With DFT-HSE06, we obtain for a Si vacancy with added 3 H near the interface of SiO2 on 4H-SiC(11-20) (interface 1, depth 2.3 Å on the 4H-SiC side) (remark: one site in one model; the defect moves or rebonds away from this site; its rebonding leaves an atom further out short of a bond; not checked against measurements) an energy required to remove 3 H as free atoms, with the charge staying at +1 of 8.82 eV, a binding energy (positive if bound) relative to 3 free H atoms (Fermi level at the VBM of 4H-SiC) of 7.95 eV and a binding energy (positive if bound) relative to 3 free H atoms (Fermi level at mid-gap of 4H-SiC) of 10.71 eV.

With DFT-HSE06, we obtain for a V_Si-3H complex near the Si₃N₄/Si(001) interface (1.2 Å from interface 1 on the Si side) (remark: one site in one model; includes a wider rearrangement of the stack; the carrier is trapped on other atoms nearby; not checked against measurements) an energy required to remove 3 H as free atoms, with the charge staying at -1 of 8.00 eV, a binding energy relative to 3 free H atoms (positive if bound), Fermi level at mid-gap of Si of 8.24 eV and an Eb(3 H), free-atom reference, positive if bound, EF at EC(Si) of 7.89 eV.

Calculations on a Ga vacancy with added 3 H near the interface of Al2O3 on GaN(0001) (3.4 Å into the GaN from interface 1, the Ga face, (0001), of GaN against Al2O3) with HISS (remark: one site in one model; includes a wider rearrangement of the stack; not checked against measurements) yield an energy required to remove 3 H as free atoms, with the charge staying at 0 of 14.54 eV and a binding energy vs. 3 free H atoms (bound if > 0), Fermi energy at the conduction-band minimum of GaN of 8.75 eV.

Calculations on a Si vacancy with added 3 H near the interface of HfO2/SiO2 on Si0.75Ge0.25(001) strained to Si (3.1 Å into Si₀.₇₅Ge₀.₂₅ from interface 1 (top (001) face of Si₀.₇₅Ge₀.₂₅, in contact with SiO₂)) with DFT-HSE06 (remark: one site in one model; not checked against measurements) yield an energy required to remove 3 H as free atoms, with the charge staying at +1 of 9.44 eV, an energy required to remove 3 H as free atoms, with the charge staying at 0 of 9.30 eV and an energy released on binding 3 free H atoms, EF = E_VBM of Si₀.₇₅Ge₀.₂₅ of 9.34 eV.